According to PBEsol ΔSCF on r2SCAN geometries, the (C_O–La_Al) defect complex in alpha-Al2O3 (charge 0, atom: C with 1 O at 1.71 Å, 3 Al at 1.90 to 1.98 Å and 1 La at 2.19 Å, part of the defect) (remark: such values missed their lab check; less sure, as charge may have moved towards the hole) has a C 1s BE shift referenced to the carbon-on-aluminum defect with charge +1 of -8.45 eV.
According to RPBE ΔSCF on r2SCAN+rVV10 geometries, a C atom (in a molecule with no bond to the surface; bonded to 2 H, N and C; one of 2 alike) of intact adsorbed SiMe3(NEt2) on ruthenium (0001) bearing a complete H adlayer in the fcc positions (coverage 0.99 × 10¹⁴ cm⁻²) (remark: not checked against measurements; at best metastable, as a reacted form is lower) has a core-level C 1s binding-energy shift (relative to C bonded to 2 H, N and C in gaseous SiMe3(NEt2), after adding the adsorbate-free surface's work function) of -1.35 eV.